Computed values

r²SCAN+rVV10 with spin–orbit coupling gives isolated hydrogen adatom on an unsupported 2H-WS2 monolayer (remark: such values missed their lab check) a trap level Et − Ev (1-/0) of 1.64 eV, a trap depth Ec − Et (1-/0) of 0.08 eV and an ε(0/-1) vs. vacuum of -4.09 eV.
r²SCAN+rVV10 predicts that a surface Si atom (bonded to 3 Si, and to B of the adsorbate; level with the adsorbate-free surface's top heavy atom) beside the adsorbed product of the step Si-H* + BCl3 → Si-BCl2* + HCl on Si(100)-(2×1) with the dangling bond of every dimer atom saturated by one H (adsorption density 0.85 nm⁻²) (remark: the product may have lower forms) has a shortest Si–Si bond length of 2.35 angstrom, an upper end of the Si–Si bond-length range of 2.41 angstrom and a d(Si–B_ads) of 2.00 angstrom.